DFT results

## ordered ZrSb0.25As0.25P0.5 (P-6m2)
r2SCAN results
interband imaginary permittivity ε″ at 3 eV: 13
interband imaginary permittivity ε″ at 5 eV: 9.1

## C13H13BrN2O4 (P-1)
r2SCAN+rVV10 shifted to the HSE06 gap results
static index of refraction (electronic only): 1.82
optical permittivity ε_opt: 3.31
refractive index at 589 nm: 1.88
long-wavelength birefringence: 0.332
optical birefringence at 589 nm: 0.399
V_d: 16

## Fe2YSi2 (I4/mmm)
r2SCAN results
total magnetic moment per atom: 1.00 Bohr magnetons per atom

## Co4HfY (F-43m)
r2SCAN results
ω_p: 3.47 eV
RMS Fermi velocity: 2.90 ×10⁵ m/s
resistivity–mean free path product (ρλ): 13.7 ×10⁻¹⁶ Ω m²
current spin polarization: 41 %

## ordered LaAs0.25P0.75 (Cmmm)
HSE06 results
calculated bandgap energy: 0.07 eV

## K4Ta2S11 (P-1)
r2SCAN with spin–orbit coupling results
r2SCAN-calculated gap including spin-orbit effects: 1.92 eV

## Pu7PBr12 (R-3)
r2SCAN+U results
total magnetic moment per atom: 2.05 Bohr magnetons per atom

## Ti5TaSn2 (I4/mmm)
r2SCAN results
400–700 nm absorption cross section per volume of a sphere in water in the small-particle limit: 12 μm²/μm³
700–1350 nm absorption cross section per volume of a sphere in water in the small-particle limit: 5.1 μm²/μm³